DFT results

CuRhSnS4 (No. 74), electron carriers / HSE06 + spin-orbit coupling / thermoelectric power at 600 K and a carrier density of 1e+18 cm⁻³ -540 uV/K / thermoelectric power at 600 K and a carrier density of 1e+19 cm⁻³ -350 uV/K / thermoelectric power at 600 K and a carrier density of 1e+20 cm⁻³ -204 uV/K / thermoelectric power at 600 K and a carrier density of 1e+21 cm⁻³ -100 uV/K
SrAlGeH (No. 156) / r²SCAN / highest LO frequency of the IR-active modes 1375 1/cm
Li3Ag2Ge3 (No. 224), positive charge carriers (holes) / r2SCAN + spin-orbit coupling (remark: The undoped crystal's own electrons and holes change the coefficient by 10 μV/K or more up to 10²¹ per cm³ at 300 K, up to 10²¹ at 600 K and up to 10²¹ at 900 K, and the second set's often at heavier doping and lower temperature too. Those values, of which some even have their sign reversed, hang on the overlap, and on giving electrons and holes the same relaxation time. r2SCAN can close a real gap. HSE06 gives these bands no gap) / thermoelectric power at 900 K and a carrier density of 1e+18 cm⁻³ -19 uV/K / thermoelectric power at 900 K and a carrier density of 1e+19 cm⁻³ -18 uV/K / thermoelectric power at 900 K and a carrier density of 1e+20 cm⁻³ -17 uV/K / thermoelectric power at 900 K and a carrier density of 1e+21 cm⁻³ 1 uV/K
SrLaSbTe (No. 160) / r2SCAN and r2SCAN+rVV10 / low-frequency dielectric constant 17.5